Calculated properties

- Pd5Sn in C2/m, #12, (100) surface, 12.4 Å film: DFT-r2SCAN average DOS within approximately ±0.2 eV of the Fermi level 0.744 states/eV per atom